Within r2SCAN, SrNb<sub>2</sub>O<sub>6</sub> in P-31m, trigonal is found to have an E<sub>f</sub> of -3.2 eV atom⁻¹. Sc<sub>2</sub>ZnAl<sub>2</sub> in P4/mbm, tetragonal was studied in PET-OMat-S (machine-learned potential), where its E<sub>f</sub> equals -0.4 eV atom⁻¹.